DFT results

[r²SCAN+rVV10] bare Cu(100), surface Cu atom (bonded to 8 Cu, and to N of the adsorbate; 0.2 Å above the adsorbate-free surface's top heavy atom; one of 3 alike) beside the adsorbed product of the step Ti(NMe2)4 → Ti(NMe2)3* + NMe2*, coverage 0.99 per nm² (remark: the product may have lower forms): shortest Cu–Cu bond length = 2.51 Å, longest Cu–Cu bond = 2.60 Å, Cu(surface)-N(adsorbate) bond distance = 2.00 Å